Within transition-state theory on rev-vdW-DF2//r²SCAN+rVV10 (no better than guessing on published processes), the initial uptake of tris(acetylacetonato)iridium with no inhibitor on bare Ru(0001) against amorphous Si₃N₄ having 4.3 NH₂ and 4.3 NH sites per nm² (precursor gas at 10 Pa) (remark: this method missed its lab check on sticking probabilities; first steps on ideal surfaces, not a film's selectivity; one patch of a glass that a learned potential made; the slab has a lower form; this approach missed its lab check on selectivity; uptake on Ru(0001) may be too high) is found to have a log10 of the uptake selectivity for Ru(0001) over Si₃N₄ (ratio of rates) at 150 °C of 18.0, a log10 of the uptake selectivity for Ru(0001) over Si₃N₄ (ratio of rates) at 250 °C of 15.9 and a log10 of the uptake selectivity for Ru(0001) over Si₃N₄ (ratio of rates) at 350 °C of 14.5.